First-principles data

Pd6AlSb (P4/mmm) was studied in r²SCAN, where its B0 equals 173 GPa.
Within r²SCAN, Ba₄LaO₁₂Pd₃ (C2/m) is found to have a B0 of 103 GPa.
Within r2SCAN+rVV10, CdGeS₄Tl₂ (I-42m) is found to have a B0 of 36 GPa.
Within r²SCAN, Hf₂TiZn₃ (P4/mmm) is found to have a B0 of 125 GPa.
Within r²SCAN, Mo₄Nb₅ (I4/mmm) is found to have a B0 of 217 GPa.
Within r²SCAN, MnPt₃ (I4/mmm) is found to have a B0 of 223 GPa.
IrSe₂Zr₆ (P-62m) was studied in r²SCAN, where its B0 equals 131 GPa.
InGaTeSe (P3m1) was studied in r2SCAN+rVV10, where its B0 equals 26 GPa.